{"formula": "orthorhombic platinum digermanide (PtGe₂)", "sg": "Pnnm, #58", "case": "bismuth substitutional on germanium (Bi_Ge), substituted fraction x = 1/16", "xc": "DFT-PBEsol", "substitution energy E_sub [eV]": 0.5}
{"formula": "trigonal SnSi₁₁", "sg": "P3m1, #156", "case": "phosphorus substitutional on silicon (P_Si) (site 7 of 11), substituted fraction x = 1/44", "xc": "DFT-r2SCAN", "substitution energy E_sub [eV]": 0.3}
{"formula": "NbMoS4", "sg": "Cm", "case": "P substituting for S (site 3 of 4), 1 in 24", "xc": "rVV10", "substitution energy E_sub [eV]": 1.9}
{"formula": "rhombohedral AlIn₃NSb₃", "sg": "R3m, #160", "case": "selenium substitutional on nitrogen (Se_N), ε_biaxial = +1.2%, strain plane (0001) in the ordered-cell basis, doping level 1/4", "xc": "DFT-PBEsol", "substitution energy E_sub [eV]": -2.0}
{"formula": "TaSnSe4", "sg": "P-3m1", "case": "I substituting for Se (next to 3 Sn), 1 in 16", "xc": "PBE+D3(BJ)", "substitution energy E_sub [eV]": 0.2}
{"formula": "trigonal indium monoarsenide (InAs)", "sg": "P3m1, #156", "case": "tellurium substitutional on arsenic (Te_As), substituted fraction x = 1/18", "xc": "DFT-PBEsol", "remark": "doubtful", "substitution energy E_sub [eV]": 0.2}
{"formula": "monoclinic Ta₂NbP₃", "sg": "C2, #5", "case": "tungsten substitutional on tantalum (W_Ta) (site 1 of 2), substituted fraction x = 1/10", "xc": "DFT-r2SCAN", "substitution energy E_sub [eV]": 1.0}
{"formula": "monoclinic GaAl₂N₃", "sg": "Pm, #6", "case": "indium substitutional on gallium (In_Ga) (site 1 of 2), substituted fraction x = 1/4", "xc": "MACE-MPA-0 (machine-learned potential)", "substitution energy E_sub [eV]": 1.7}
{"formula": "trigonal In₃Al₃SbP₂As₃", "sg": "P31m, #157", "case": "gallium substitutional on aluminum (Ga_Al), substituted fraction x = 1/9", "xc": "DFT-PBEsol", "substitution energy E_sub [eV]": 0.3}
{"formula": "tetragonal CuBS₂", "sg": "I4̄2d, #122", "case": "germanium substitutional on boron (Ge_B), substituted fraction x = 1/8", "xc": "PBE+D3", "substitution energy E_sub [eV]": 1.8}
{"formula": "trigonal Ba₃P", "sg": "P3̄1m, #162", "case": "potassium substitutional on barium (K_Ba), substituted fraction x = 1/18", "xc": "DFT-r2SCAN", "substitution energy E_sub [eV]": 0.6}
{"formula": "orthorhombic tungstia (WO₃)", "sg": "Cmcm, #63", "case": "molybdenum substitutional on tungsten (Mo_W), substituted fraction x = 1/8", "xc": "PET-OMAD-S (machine-learned potential)", "remark": "doubtful: the cells may differ in a second way, such as a distortion that only some of them made, so their differences needn't come from the stated change", "substitution energy E_sub [eV]": 1.0}
{"formula": "BiSb3Se6", "sg": "Cm", "case": "Mg substituting for Sb (site 1 of 3), 1 in 9", "xc": "rev-vdW-DF2", "substitution energy E_sub [eV]": -1.6}
{"formula": "Ga3AlO6", "sg": "Cm", "case": "Sc substituting for Ga (site 3 of 3), 1 in 9", "xc": "LAK", "remark": "doubtful: it includes the strain energy of another functional's geometry", "substitution energy E_sub [eV]": -3.1}
{"formula": "triclinic Hf₃Zr₄N₇", "sg": "P1̄, #2", "case": "fluorine substitutional on nitrogen (F_N) (next to 6 Zr), substituted fraction x = 1/14", "xc": "DFT-r2SCAN", "substitution energy E_sub [eV]": 0.5}
{"formula": "orthorhombic IrCu₅Al₆", "sg": "Pmmm, #47", "case": "gold substitutional on copper (Au_Cu) (next to 8 Al, 5 Cu and 1 Ir), substituted fraction x = 1/10", "xc": "DFT-PBEsol", "substitution energy E_sub [eV]": -0.1}
{"formula": "tetragonal Ti₂CTe₂", "sg": "I4/mmm, #139", "case": "antimony substitutional on tellurium (Sb_Te), substituted fraction x = 1/10", "xc": "r2SCAN+SOC", "remark": "doubtful: it includes the strain energy of another functional's geometry", "substitution energy E_sub [eV]": 0.9}
{"formula": "trigonal Ge₂SiC", "sg": "P3m1, #156", "case": "aluminum substitutional on silicon (Al_Si) (next to 4 C), substituted fraction x = 1/8", "xc": "MACE-MPA-0 (machine-learned potential)", "substitution energy E_sub [eV]": -0.1}
{"formula": "Al2Ga3As5", "sg": "Cm", "case": "Sn substituting for Al (site 2 of 2), 1 in 6", "xc": "DFT-PBEsol", "remark": "doubtful: it includes the strain energy of another functional's geometry", "substitution energy E_sub [eV]": 1.5}
{"formula": "trigonal InAlN₂", "sg": "P3m1, #156", "case": "cadmium substitutional on aluminum (Cd_Al), substituted fraction x = 1/9", "xc": "rSCAN", "remark": "doubtful: it includes the strain energy of another functional's geometry", "substitution energy E_sub [eV]": 4.9}
{"formula": "hexagonal TaNbSe₂Te₂", "sg": "P6̄m2, #187", "case": "vanadium substitutional on niobium, substituted fraction x = 1/4", "xc": "PBE+D3(BJ)", "substitution energy E_sub [eV]": 0.7}
{"formula": "rhombohedral ScZnAlO₄", "sg": "R3m, #160", "case": "indium substitutional on zinc (In_Zn), ε_biaxial = -3%, strain plane (0001) in the ordered-cell basis, doping level 1/4", "xc": "DFT-PBEsol", "substitution energy E_sub [eV]": 2.0}
{"formula": "Cu2Sb", "sg": "P4/nmm", "case": "Pb substituting for Sb, 1 in 8", "xc": "DFT-r2SCAN", "substitution energy E_sub [eV]": 0.4}
{"formula": "Co3NiSi8", "sg": "Pm-3m", "case": "Cu substituting for Ni, 1 in 4", "xc": "DFT-PBEsol", "remark": "doubtful", "substitution energy E_sub [eV]": 1.3}